intermetallic Fe2Co2PdNi3 (Pmm2) / MACE-MPA-0 (machine-learned potential) / bulk modulus: 185 GPa
lithium arsenide (Fm-3m) / SevenNet-0 (machine-learned potential) / bulk modulus: 46 GPa